## rock-salt HfN (Fm-3m), at 4 GPa
PBE results
remark: without LO-TO splitting
ω<sub>max</sub>(Γ): 497 cm^-1

## ordered In<sub>0.5</sub>Al<sub>0.5</sub>P<sub>0.5</sub>As<sub>0.5</sub> (#25)
PBE0 results
theoretical band gap E<sub>g</sub>: 2.29 eV

## LiOSeY (#156), using the YLiOTe cell parameters
MACE-MPA-0 (machine-learned potential) results
remark: without LO-TO splitting
ω<sub>max</sub>(Γ): 428 cm^-1

## ordered WSe<sub>0.5</sub>Te<sub>1.5</sub> (#164), at 2 GPa
HSE06@PBE results
remark: doubtful: the step to a band edge, which was taken from another method's bands, may not hold here
theoretical smallest valence-to-conduction band gap at the same k-point: 1.150 eV